Computed values

[r2SCAN+rVV10//rev-vdW-DF2] IrCl3 adsorbed on Si-terminated IrSi(011) (axes b < a < c) (remark: the same calculation in rev-vdW-DF2 missed its lab check on binding energies; a bond is so stretched that an adsorbate may be little more than its pieces; some starts fell apart, so it may be short-lived): harmonic-oscillator adsorption free energy at 10 Pa, 200 °C = -3.55 eV, harmonic-oscillator adsorption free energy at 10 Pa, 300 °C = -3.27 eV, harmonic-oscillator adsorption free energy at 10 Pa, 400 °C = -2.99 eV
[r2SCAN+rVV10] Hf(NEtMe)4 adsorbed on TiN(111), with a full layer of NH in the places of the next N, associative (non-dissociative) adsorption at 0.68 nm⁻² (remark: not checked against measurements; an idealized termination): Ead (negative values indicate attraction to the surface) = -0.97 eV
[RPBE//r2SCAN+rVV10] hydroxylated bixbyite In2O3(111), with 3.4 bridging OH per nm², etch step HCl(g) → Cl (on 1 In) + H (on 1 O) (HCl splitting its H-Cl bond, starting over In and O), 1.78 nm² cell (remark: not checked against measurements): reaction energy from separated reactants to product = -1.14 eV
[transition-state theory on ωB97M-V//r2SCAN+rVV10] Ge(110) surface covered with adsorbed chlorine, reaction GeH4(g) + Cl* → H* + GeH3Cl(g) (exchange with a surface group; the two bonds swap partners) at a surface Ge atom, surface cell area 1.36 nm² (remark: not checked against measurements; includes the strain of a crowded layer): log rate (base 10, s⁻¹ per free site) with the gas at 1 Torr as the initial state, at 300 °C = -14.0, log rate (base 10, s⁻¹ per free site) with the gas at 1 Torr as the initial state, at 400 °C = -11.5, log rate (base 10, s⁻¹ per free site) with the gas at 1 Torr as the initial state, at 500 °C = -9.6, log₁₀ of the first-order rate constant for reaction from the adsorbed state, in s⁻¹, at 300 °C = -7.1, log₁₀ of the first-order rate constant for reaction from the adsorbed state, in s⁻¹, at 400 °C = -4.5
[optB88-vdW//r2SCAN+rVV10] amorphous HfO2 with 6.7 OH per nm², reaction Hf(NEtMe)4 → HfC12H32N4(H)* (in which the surface's O-H bond parts, with what it took from the surface in brackets; Hf(NEtMe)4 = tetrakis(ethylmethylamido)hafnium) at a full inhibitor layer of (dimethylamino)trimethylsilane (bound by SiMe3(NMe2) + H* → SiC3H9* + C2H7N; 2.5 per nm²), 1.19 nm² cell (remark: not checked against measurements; a product has no bond to the surface, and might desorb; one patch of a glass that a learned potential made): adsorbed-product state energy with respect to the isolated reactants = -0.96 eV
[r2SCAN+rVV10//rev-vdW-DF2] CH3NCH* ⟶ CH3NC* + H* at the Ni-terminated (100) facet of δ-phase Ni2Si (lattice constants b < a < c) (remark: the same calculation in rev-vdW-DF2 missed its lab check): barrier height from the adsorbed reactant to the transition state = 0.94 eV
[B2GP-PLYP-D3(BJ)//ωB97X-D3(BJ)] MoOF2⁻ + O dissociation channel of electron attachment to an isolated MoO2F2 molecule (remark: not checked against measurements): 0 K thermochemical threshold energy = 4.96 eV
[PBE0-D3(BJ)] gas-phase reaction Ti(NEtMe)4 + H2O → Ti(NEtMe)3(OH) + HNEtMe (remark: not checked against measurements; the barrier from the reactants' complex may be much higher): enthalpy of activation, ΔH‡, at T = 298 K for a single step, with separated reactants as the zero of enthalpy = 2.6 kJ mol⁻¹, ΔS^‡ of the elementary step at 298 K and 1 bar, vs. separated reactants = -187 J/(mol K)
[rev-vdW-DF2] the reaction SiH3OCH(CH2N(CH3)2)(CH3)* → SiH2OCH(CH2N(CH3)2)(CH3)* + H* on Si-terminated NiSi2(111) (remark: this method missed its lab check; it probably has a faster way to split): barrier height from the adsorbed reactant to the transition state = 0.78 eV, transition-state energy relative to the gas-phase reactant = -0.12 eV
[PBE0-D3(BJ)//ωB97X-D3(BJ)] vapor-phase conversion of HfF4 and Al(CH3)2Cl into HfClF3 and Al(CH3)2F by exchange of ligands (remark: not checked against measurements): ΔH_rxn at 298 K = 0.0 kJ mol⁻¹
[PW6B95-D3(BJ)//ωB97X-D3(BJ)] homogeneous gas reaction AlH(CH3)2 + SiCl2 → AlH(SiCl2CH3)(CH3) (bond insertion): ΔH_rxn at 298 K = -150.4 kJ mol⁻¹
[RPBE-D3//r2SCAN+rVV10] RuCp2 adsorbed on fluorinated α-Al2O3(0001), with 15.3 bridging F per nm², associative (non-dissociative) adsorption at 0.73 nm⁻² (remark: not checked against measurements): Ead (negative values indicate attraction to the surface) = -0.44 eV
[optB88-vdW//rev-vdW-DF2] splitting of the adsorbed acetylacetonate complex IrO(acac) into surface-bound Ir(acac) and O species on Ir(111), acac: acetylacetonate (remark: the same calculation in rev-vdW-DF2 missed its lab check): barrier height from the adsorbed reactant to the transition state = 0.60 eV
[rev-vdW-DF2//r2SCAN+rVV10] clean (10-10) surface of GaN, reaction NH3(g) → NH2* + H* (dissociative adsorption; NH2 goes to the Ga atom and H to the N atom) at two top atoms that surface each other across a trough (bare Ga and bare N), surface cell area 1.32 nm² (remark: r2SCAN+rVV10 missed its lab check on barriers): transition-state energy relative to the adsorbed state = 0.19 eV, ΔE‡ measured from the infinitely separated reactants = -1.33 eV, activation energy for the back reaction = 0.20 eV
[DFT (r2SCAN)] alpha-quartz silica, Al_{Si}, spin state with total moment 2 μB for defect charge +1 and 1 μB for defect charge 0 (remark: one charge would lose its carrier to a band; depends on the cell's size; from an extrapolated curve; such barriers missed their lab check, and real ones can be far lower): Marcus-theory energy barrier to hole capture, initial charge 0 = 0.22 eV
[harmonic transition-state theory on RPBE//rev-vdW-DF2] dissociation of adsorbed SiH2Cl2 into adsorbed SiHCl2 and H on Co/Si-terminated CoSi(100) with 20.5 preadsorbed Co atoms per nm², 1.17 nm² surface supercell (remark: the saddle is mainly another motion than the bond's breaking; further bonds break past the saddle): log10 of the probability of reaction per surface impingement from the gas at 300 °C = -7.2
[r2SCAN+rVV10//rev-vdW-DF2] the reaction CH2C(CH2)NH2* → CH2C(CH2)NH* + H* on Al-terminated θ-CuAl2(001) (remark: the same calculation in rev-vdW-DF2 missed its lab check): barrier height from the adsorbed reactant to the transition state = 1.00 eV
[PBEsol on HSE06 geometries] SiO2 on Si3N4, Si dangling bond (backed by two N and one O) with added Cl (charge 0; 0.1 Å into the amorphous SiO2 from the interface; nearest its centre are Cl at 1.0 Å, Si at 1.0 Å and N at 2.2 Å) in a stack (remark: atoms' shifts narrowly missed their lab check; one small model of the interface): initial-state O 1s XPS shift produced by the defect at a single atomic site 3.1 Å from its center = -0.07 eV, initial-state Si 2p XPS shift produced by the defect at a single atomic site 3.2 Å from its center = 0.02 eV, initial-state O 1s XPS shift produced by the defect at a single atomic site 3.3 Å from its center = -0.04 eV, initial-state Si 2p XPS shift produced by the defect at a single atomic site 3.4 Å from its center = 0.21 eV, initial-state Si 2p XPS shift produced by the defect at a single atomic site 3.5 Å from its center = -0.07 eV, initial-state O 1s XPS shift produced by the defect at a single atomic site 3.6 Å from its center = -0.12 eV
[ωB97M-V//ωB97X-D3(BJ)] gaseous AuMe2(PMe3)⁻, in loosely held pieces, anion of: dimethyl(trimethylphosphine)gold: 2S+1 (ground state) = 1
[r2SCAN + harmonic transition-state theory] tetragonal dititanium nitride (space group P4_2/mnm), C diffusing interstitially, in its stable configuration C displaces N and occupies its site, along [001], where diffusion is fastest (remark: not checked against measurements; the lowest interstitial has a host atom off its site, which may take a high barrier to reach; in the undisturbed crystal it would dissolve less, bind to vacancies much more strongly and perhaps move faster; reaching this path from the most stable site may cost more): log10 diffusivity (m²/s, T = 100 °C) = -18.4, log10 diffusivity (m²/s, T = 400 °C) = -13.4, log10 diffusivity (m²/s, T = 800 °C) = -11.1, diffusion activation energy Q (from the slope of the Arrhenius plot at 400 °C) = 0.82 eV, base-10 logarithm of the Arrhenius prefactor for diffusion in m²/s at 400 °C = -7.3
[optB88-vdW//rev-vdW-DF2] reaction Mo((CH3)3CNH)((CH3)3CN)(NH2)* → Mo((CH3)3CN)(NH2)* + (CH3)3CNH* on Mo/N-terminated β-Mo2N(001) (remark: this method puts whole depositions too far uphill; the program warned about an electronic state): energy of reaction with all species adsorbed separately = -0.07 eV
[r2SCAN+rVV10] free-standing rutile (P42/mnm) TiO2(001) slab with 10 cation layers, 2×2 slab model with a 84 Å² cross section, 12 H2O added to each of its two faces (remark: not checked against measurements; some molecules are loosely bound and turn easily; sensitive to the arrangement of H): interlayer separation Δz between cation planes 1 and 2 (plane 1 on the higher-vacuum-level side) = 1.537 Å, interlayer separation Δz between cation planes 2 and 3 (plane 1 on the higher-vacuum-level side) = 1.429 Å, interlayer separation Δz between cation planes 3 and 4 (plane 1 on the higher-vacuum-level side) = 1.519 Å, interlayer separation Δz between cation planes 4 and 5 (plane 1 on the higher-vacuum-level side) = 1.436 Å, interlayer separation Δz between cation planes 5 and 6 (plane 1 on the higher-vacuum-level side) = 1.515 Å, interlayer separation Δz between cation planes 6 and 7 (plane 1 on the higher-vacuum-level side) = 1.435 Å
[r2SCAN on r2SCAN+rVV10 geometries] T-phase (P42/nmc) ZrO2 (001) film with 6 layers of metal ions and vacuum on both sides, clean surfaces, biaxial strain ε = +1.5%, indices of the 3.6 × 3.6 × 5.2 Å bulk cell (remark: not checked against measurements; it may have no barrier to the lower form; only metastable): surface formation energy (mean of both faces, relative to the equally strained crystal) = 1.4 J m⁻², total energy referenced to the zero-strain bulk monoclinic phase (space group P21/c) = 474.3 meV per cation, magnitude of the vacuum-level step across the film = 0.00 eV
[HSE06 on r2SCAN geometries] amorphous InGaZnO4 of low density (5.53 g/cm³), Zn atom (bonded to 4 O; 3.82 Å from the defect) at interstitial H (charge +1; as a hydroxyl; nearest metals Ga at 2.3 Å, In at 2.8 Å, In at 2.9 Å, In at 3.2 Å and In at 3.3 Å) (remark: such values missed their lab check; a learned potential made the glass; the sign means little, as η is near 1): C_Q (e²qQ/h) of ⁶⁷Zn = -44.8 MHz